Calculated properties

Compound & Symmetry & System & Theory & Remark & Result & expt. \\
\hline
SrTeO4 & Pbcn, No. 60 & - & HSE06 & - & theoretical minimum direct energy gap 4.46 eV; ρ 5.02 g cm⁻³; energy relative to the most stable decomposition products -130 meV atom⁻¹ & - \\
BaCaMgAs2 & Cmc21 & - & r2SCAN+rVV10 & - & volume per atom 27.9 Å³/atom & - \\
PdZn3 & I4/mmm & - & r²SCAN & - & K_0 132 GPa & - \\
MnTaO4 & P-1, No. 2 & - & r²SCAN & - & total magnetic moment per atom 0.00 Bohr magnetons per atom & - \\
Ca2MnO4 & I4/mmm & - & r²SCAN & - & theoretical VBM–CBM gap 1.37 eV & - \\
MnCuAl2 & I4/mmm & - & r2SCAN, from the optical spectrum & - & Drude plasma frequency 3.97 eV & - \\
ordered Ba0.25Ca0.75TiO3 & P4/mmm, No. 123 & - & r2SCANh & - & ΔE_f -3.41 eV atom⁻¹ & - \\
Hf2Zn & I4/mmm, No. 139 & (1 1 0) slab & r²SCAN & - & electron work function 4.27 eV & - \\
tetragonal TlInTe2 & - & (1 0 0) slab & r2SCAN+rVV10 & - & ionisation energy 5.52 eV & - \\
Mg2Nb2O7 & C2/m, No. 12 & - & r2SCAN, of the electrons alone, at long wavelengths & - & optical birefringence 0.128; index of refraction (n) 1.874 & - \\
monoclinic FeGe & - & - & Meep, on r2SCAN & - & wire-grid PER at 365 nm 26.2 dB; wire-grid transmittance T at λ = 365 nm 65 % & - \\
stannite-type CuZn2GaSe4 & - & - & r2SCAN's bands fitted to HSE06's (with spin-orbit coupling) & - & E_g of the adopted band structure in HSE06 with spin-orbit interaction 1.78 eV & - \\
Pr7Hg3 & P6_3mc, No. 186 & - & r²SCAN & - & ΔE_f -0.33 eV atom⁻¹ & - \\
MgB6 & Pm-3m, No. 221 & - & r²SCAN & - & volume per atom 9.8 Å³/atom & - \\
orthorhombic MgSiN2 & - & temperature: 300 & r²SCAN & - & highest principal lattice thermal conductivity (LTC) at 300 K from an r2SCAN phonon BTE calculation 60.86 W/mK; mean κ_lat at 300 K with no phonon–isotope scattering (r2SCAN phonon BTE) 61.01 W/mK; fractional four-phonon contribution to the inverse lifetime of heat-carrying phonons at 300 K from Boltzmann transport theory at the r2SCAN level 2.1 %; r2SCAN BTE mean free path Λ_50 at 50% thermal conductivity accumulation at 300 K 216.3 nm; r2SCAN phonon thermal conductivity in the a direction at 300 K from Boltzmann transport theory 53.57 W/mK; κ_L along b at 300 K (r2SCAN, phonon BTE) 60.86 W/mK & thermal conductivity 21.9 W/(m K) (ceramic) \\
Ti3Al2 & R-3m, No. 166 & (10-11) slab & r²SCAN & - & surface energy 2.02 J m⁻² & - \\
ZnInAsTe & I2_12_12_1, No. 24 & - & a fit to the RPA's screening (on r2SCAN's bands) & - & inverse screening length μ 1.16 Å⁻¹ & - \\
Ba4Zr3O10 & I4/mmm & - & an optimally tuned hybrid (PBE-based, with a spin-orbit correction) & - & min. direct gap minus E_g (optimally tuned hybrid DFT) 0.15 eV & - \\
Y4Zr3O12 & P1 & (111) surface & r²SCAN & - & surface energy 0.96 J m⁻² & - \\
PbO2 & Pnma, No. 62 & - & r²SCAN & - & K_0 111 GPa & bulk modulus 225 GPa (PbCl2 type) \\
Mg2TaN3 & Cmc2_1, No. 36 & - & Boltzmann equation in r2SCAN & - & wave-like tunneling fraction of the lattice thermal conductivity at 300 K from the Boltzmann transport equation with r2SCAN 0.45 %; ratio of largest to smallest principal lattice thermal conductivity at 300 K from the phonon Boltzmann equation at the r²SCAN level 1.20; lowest directional κ_L at 300 K (r2SCAN) 31.4 W/mK; r2SCAN Boltzmann-equation mean phonon linewidth relative to frequency at 300 K 0.59 %; orientation-averaged phonon thermal conductivity at 300 K from r²SCAN Boltzmann transport calculations 33.75 W/mK & - \\
CaAl2O4 & P21/c & - & r2SCANh & - & ε(0) 9.2 & - \\
SrLaFeSnO6 & Pc & - & r2SCAN+U & without LO-TO splitting & highest-frequency Γ mode without LO–TO splitting 702 cm⁻¹ & - \\
LiZn2GaS4 & I-42m, No. 121 & - & perturbation theory (r2SCAN) & - & high-frequency dielectric constant used as input to AMSET 5.0 & - \\